Simulation summary

Crystal & System & Functional & Remark & Core-level Co 2p3/2 binding-energy shift (relative to the substrate's own line) [eV] \\
\hline
pristine Co(0001) & surface Co atom (bonded to 9 Co, and to C of the adsorbate; 0.1 Å above the adsorbate-free surface's top heavy atom; one of 3 alike) beside reacted COS (split into CO (on Co) and S (on Co)), θ = 1.19 nm⁻² & PBEsol ΔSCF on r²SCAN+rVV10 geometries & its lab check passed, but had no case like this; other products may be lower; about the mean of a spin-split line & -0.14 \\